Calculated properties

nickel monosilicide (NiSi) in Pnma, orthorhombic, randomly distributed Si_Ni substitutional defects, 12% of Ni sites, equivalent to 6.2 per 100 total lattice sites, no thermal vibrations, isotropic average by LDA + Kubo-Greenwood on PBEsol geometries (remark: not checked against measurements; a cell changed shape, which a film might not allow) → residual resistivity 77.6 μΩ cm, residual resistivity per defect concentration 12 μΩ cm per % of sites
iridium (Ir) in Fm-3m, cubic, randomly distributed Al_Ir substitutional defects, mean over directions with stationary atoms, 5.8 defects for every 100 sites of the host lattice by PBEsol + Kubo-Greenwood (remark: not checked against measurements; spin-orbit coupling, which is left out, would probably raise it) → residual resistivity 23.5 μΩ cm, residual resistivity per defect concentration 4.1 μΩ cm per % of sites
rhodium monosilicide (RhSi) in Pnma, orthorhombic, randomly distributed Si_Rh substitutional defects, 24% of Rh sites, equivalent to 12.0 per 100 total lattice sites, no thermal vibrations, isotropic average by LDA + Kubo-Greenwood on PBEsol geometries (remark: not checked against measurements; the host has few or slow carriers, so it may be off severalfold; a cell changed shape, which a film might not allow) → residual resistivity 268 μΩ cm, residual resistivity per defect concentration 22 μΩ cm per % of sites
NiAl3 in Pnma, orthorhombic, vacancies created by randomly removing Ni atoms, 25% of Ni sites, equivalent to 6.2 per 100 total lattice sites, no thermal vibrations, isotropic average by PBEsol + Kubo-Greenwood (remark: not checked against measurements) → residual resistivity 31.8 μΩ cm, residual resistivity per defect concentration 5.1 μΩ cm per % of sites
diplatinum silicide (Pt2Si) in I4/mmm, tetragonal, randomly distributed Pt_Si substitutional defects, 18% of Si sites, equivalent to 6.1 per 100 total lattice sites, no thermal vibrations, isotropic average by PBEsol + Kubo-Greenwood (remark: not checked against measurements; spin-orbit coupling, which is left out, would probably raise it; even the perfect host changes shape in PBEsol, so it may not keep this structure; a cell changed shape, which a film might not allow) → residual resistivity 113 μΩ cm, residual resistivity per defect concentration 19 μΩ cm per % of sites
scandium trialuminide (Al3Sc) in Pm-3m, cubic, random distribution of interstitial hydrogen, 12.0 defects/100 lattice sites, MLIP-chosen starting site, stationary atoms, direction-averaged by LDA + Kubo-Greenwood on PBEsol geometries (remark: not checked against measurements; the interstitials may not be on their most stable site; another site could change it twofold or more) → residual resistivity 36.0 μΩ cm, residual resistivity per defect concentration 3.0 μΩ cm per % of sites
tungsten monocarbide (WC) in P-6m2, hexagonal, vacancies created by randomly removing W atoms, 12% of W sites, equivalent to 5.9 per 100 total lattice sites, no thermal vibrations, isotropic average by PBEsol + Kubo-Greenwood (remark: not checked against measurements; some light atoms bonded to each other) → residual resistivity 266 μΩ cm, residual resistivity per defect concentration 45 μΩ cm per % of sites
zirconium trialuminide (Al3Zr) in Pm-3m, cubic, chemical (antisite) disorder, long-range order parameter S = 0.74, with 1 fully ordered and 0 fully disordered, static lattice, directionally averaged by LDA + Kubo-Greenwood on PBEsol geometries (remark: not checked against measurements) → residual resistivity 108 μΩ cm
tungsten silicide (WSi2) in I4/mmm, tetragonal, vacancies created by randomly removing W atoms, 10% of W sites, equivalent to 3.2 per 100 total lattice sites, no thermal vibrations, isotropic average by r2SCAN + Kubo-Greenwood on PBEsol geometries (remark: not checked against measurements; over 15% unsure, as the sampled cells differ; the extrapolation to zero broadening is over 20% unsure; the cells have too few levels near the Fermi level for a sure extrapolation; the true value may be far higher, owing to localization; the host has few or slow carriers, so it may be off severalfold) → residual resistivity 340 μΩ cm, residual resistivity per defect concentration 110 μΩ cm per % of sites
CaAl4 in I4/mmm, tetragonal, chemical (antisite) disorder, long-range order parameter S = 0.75, with 1 fully ordered and 0 fully disordered, static lattice, directionally averaged by r2SCAN + Kubo-Greenwood on PBEsol geometries (remark: not checked against measurements; the lattice partly rebuilt itself on relaxing; a cell changed shape, which a film might not allow) → residual resistivity 116 μΩ cm
ruthenium monosilicide (RuSi) in Pm-3m, cubic, randomly distributed Si_Ru substitutional defects, 24% of Ru sites, equivalent to 11.8 per 100 total lattice sites, no thermal vibrations, isotropic average by PBEsol + Kubo-Greenwood (remark: not checked against measurements; the true value may be far higher, owing to localization; the lattice partly rebuilt itself on relaxing; a cell changed shape, which a film might not allow; not fully relaxed) → residual resistivity 365 μΩ cm, residual resistivity per defect concentration 31 μΩ cm per % of sites
AlCu3 in Pmmn, orthorhombic, randomly distributed Al_Cu substitutional defects, 8% of Cu sites, equivalent to 6.2 per 100 total lattice sites, no thermal vibrations, isotropic average by PBEsol + Kubo-Greenwood (remark: not checked against measurements) → residual resistivity 10.3 μΩ cm, residual resistivity per defect concentration 1.6 μΩ cm per % of sites